| formula | system | method | result |
|---|---|---|---|
| gas-phase formation of GeCl(NH2)3 and HCl from GeCl2(NH2)2 and NH3 by protonolysis | - | ωB97X-D3(BJ) | Ge–N internuclear separation for the new bond in the first-listed product 1.82 Å; Mayer bond order (MBO) of the newly formed Ge–N bond in the first product 1.16; Hirshfeld atomic charge of germanium in product 1 0.52 e; new H–Cl bond length in the second product 1.28 Å; MBO of the newly formed H–Cl bond in product 2 0.99 |
| third intermediate in the aqueous cleavage of the Ge-N bond of GeF3-NH2 (a cluster model of the oxidised surface of a nitride of Ge) by HCl | 3 further explicit waters, etchant at 1 mol/L, its parts already together, associative path; at this point: adduct | B3LYP-D4/C-PCM | Ge-N bond distance (bond to the leaving group) 2.017 Å |